Calculated properties

compound	space group	case	method	calculated band gap [eV]	lab value
cubic Mn4N	Pm-3m, no. 221	-1.6% axial strain in the [111] direction	HSE06	0.00	-
monoclinic InB3N2P2	Pm, no. 6	-	PBEsol	0.00	-
trigonal Zn4S2SeTe	P3m1, no. 156	-	HSE06+D3(BJ)	1.28	-
tetragonal Al5FeRe4	P4/mmm, no. 123	-	r2SCAN	0.00	-
monoclinic InHgAgTe3	Cm, no. 8	Cm ordered phase, 57% dissimilar pairs	mBJ	0.00	-
trigonal GeC	P3m1, no. 156	-	GW (G0W0 from r2SCAN)	2.56	-
monoclinic Pb5Ir2	C2/c, no. 15	-	PBEsol	0.00	-
triclinic C2Cl16Si6	P-1, no. 2	at 1.5 GPa	revPBE0	6.68	-
Zr2Pt6B	Fm-3m	-	HSE06	0.00	-
trigonal ordered Sn1.5Si1.5Pb	P3m1, no. 156	in the Sn3Ge2Si3 lattice	PBEsol	0.00	-
LaH3	P63/mmc	-	PBEsol+D3(BJ)	0.00	LaH3 (Fm-3m): optical gap = 1.87 eV
monoclinic BiCuLi2S4	Pc, no. 7	-	mTASK	0.52	-
tetragonal Sn2MoNb5	P-4m2, no. 115	-3% (001) biaxial strain, out-of-plane dimension fixed	PBEsol	0.00	-
HfTa2S2Se4	P3m1	-	HSE06+D3(BJ)	0.00	-
tetragonal CuAu3Sc4	P4/mmm, no. 123	-	vdW-DF3-opt1	0.00	-
K3InF6	I4/m	-	TASK	8.53	-
monoclinic AlCuPt2	P2/m, no. 10	-	HSE03	0.00	-
trigonal Na2AgCl3	P-3m1, no. 164	-	PBEsol0	5.00	-
AlAsSiS	P3m1	+1% biaxial strain in the (0001) plane, other dimensions held	HSE06+D3	1.97	-
trigonal Al4In2PSb5	P3m1, no. 156	in the In2Ga4PSb5 lattice	vdW-DF-C09	0.00	-
Zr4N4BrClI2	C2	-	r2SCAN+D3(BJ)	2.16	-
orthorhombic Al4Cu2Rh	Cmmm, no. 65	-	HSEsol	0.00	-
monoclinic Al2SSe2	Cc, no. 9	-1% axial strain in the [001] direction	r2SCAN	3.28	-
triclinic Sc2Cu2Se2TeS	P1, no. 1	-	HSE06	1.11	-
rhombohedral CdPbSTe	R3m, no. 160	(0001)-plane biaxial strain: +1.5%	OFR2	0.34	-
Mg4IrPtAl2	P-6m2	at 6 GPa	WC	0.00	-
monoclinic AgSbS16F6	C2/c, no. 15	at 1.5 GPa	DD-r2SCANH	4.18	-
monoclinic GaB4AsSb4	Cm, no. 8	(001)-plane biaxial strain: -1.2%	PBEsol	0.00	-
tetragonal Cu2PdIr3	P4mm, no. 99	-	BLYP	0.00	-
Ru3Co2NiAl2	P4/mmm	-	PBEsol+DMFT	0.00	-
CuAgGa4As2Te4	C222	at 8 GPa	PBEsol	0.35	-
Ag2ZnO4	I41/a	-	r2SCAN	1.03	-